H-doped W Σ3(112) grain boundary (interstitial sites 1 and 3 both occupied)
functional: LDA (CP2K, on a learned potential's structure)
RA product: 1.131 fΩ m²

a-Ti0.50Si0.50/Si (contact sample 3, dopant: In_Si, plane 4, site 4, NN: 4 Si)
functional: r2SCAN (VASP, relaxed, spin orbit: False)
impurity segregation energy from the bulk: -0.844 eV
change in electron Schottky barrier height: 0.656 eV
change in volume relative to the undoped structure: 8.09 Å3

Si⁰–Si²⁺–O diffusion pathway for phosphorus at the interface between (111) silicon and SiO2 (model A, entry 60: Si–Si = 2.39 Å, Si–O–Si = 147°) subjected to -3.1% strain
functional: r2SCAN (CP2K, on a learned potential's structure)
ΔE of the hop: 1.89 eV
diffusion barrier: 1.89 eV

Ru (10-12) GB with O_i (site 2) + S_Ru (tight site)
functional: PET-MAD (a learned potential)
segregation energy per defect: -1.21 eV
grain boundary excess volume: 1.26 Å

oxygen on a monolayer of Ir on Ru on Ir(111) at -3.8% strain
functional: the mean of r2SCAN and BEEF-vdW
ΔE_ads(O, θ = 1/4 ML): -1.24 eV
differential O adsorption energy from 1/4 to 1/2 ML: -0.856 eV
ΔΦ at 1/4 ML: 0.39 eV
ω⊥ of adsorbed O at θ = 1/4 ML: 516 cm⁻¹
energy of interchanging the first and second layers of the O-covered surface: -0.22 eV per atom

Sn_Si in the film at the a-Ti0.50Si0.50/Si interface (sample 3, site 4, neighbors: 7 Ti, 3 Si)
functional: DFT (r2SCAN)
change in volume relative to the undoped structure: 8.83 Å3
E_res after dopant removal: 0.0028 eV
abs(ΔV) remaining after removal of the dopant: 0.15 Å3

reaction in which N(NH2) inserts into the bond between H3CH2Si and AsH2
functional: MP2 (PySCF)
complex binding energy: 19.12 kJ/mol
ΔE‡_ins: -3.78 kJ/mol
ΔE_rxn: -221.98 kJ/mol

Σ5 twist (100) grain boundary in Cu, second form, with S in hole 1
functional: PET-MAD (a learned potential)
segregation energy per defect: -1.18 eV
interfacial energy of the grain boundary: 0.463 J/m2
grain boundary excess volume: 0.683 Å

oxygen on Mo(110), after 1000 L of O2 at 300 K
functional: kinetic Monte Carlo on the mean of r2SCAN and BEEF-vdW
θO: 1 ML

a Σ11(113) grain boundary in Ir with P for its roomy atom
functional: r2SCAN (our DFT code, on a learned potential's structure, cutoff ev: 500, lead ang: 30, mesh ang: 36, transmission mesh ang: 180)
RA product: 1.266 fΩ m²

Σ17(410) grain boundary in Cu with C in hole 1 and C in hole 2 and C in hole 3 and C for its roomy atom
functional: DFT (r2SCAN)
segregation energy per defect: -1.12 eV
interfacial energy of the grain boundary: -1.75 J/m2
grain boundary excess volume: 1.08 Å

a-Ti0.50Si0.50/Si (contact sample 26, dopant: B_Si, plane 4, site 1, NN: 4 Si)
functional: DFT (r2SCAN)
change in volume relative to the undoped structure: -11.7 Å3
E_res after dopant removal: 0.0025 eV
abs(ΔV) remaining after removal of the dopant: 0.18 Å3

a-Co0.50Si0.50/Si (contact sample 2, dopant: P_Si, plane 3, site 4, NN: 4 Si)
functional: DFT (r2SCAN)
change in volume relative to the undoped structure: -0.671 Å3
E_res after dopant removal: 0.00022 eV
abs(ΔV) remaining after removal of the dopant: 0.095 Å3

oxygen on Ru(0001) at -2.5% strain
functional: r2SCAN (our DFT code, free layers: 2, k points: 12, layers: 4)
ΔE_ads(O, θ = 1/4 ML): -2.85 eV
ΔΦ at 1/4 ML: 0.19 eV

antimony diffusion via Si⁰–Si²⁺–O in Si(001)/SiO2 interface model A (entry 34, d(Si–Si) = 2.38 Å, ∠Si–O–Si = 142°)
functional: HSE06 (CP2K, on a learned potential's structure)
ΔE of the hop: -0.348 eV
diffusion barrier: 0.697 eV

O* on strained Hf(0001) (ε = +2%)
functional: the mean of r2SCAN and BEEF-vdW
ΔE_ads(O, θ = 1/4 ML): -6.29 eV
differential O adsorption energy from 1/4 to 1/2 ML: -6.12 eV
differential Ead of O (θ from 1/2 to 1 ML): -5.40 eV
ω⊥ of adsorbed O at θ = 1/4 ML: 424 cm⁻¹
energy of interchanging the first and second layers of the O-covered surface: 0.00 eV per atom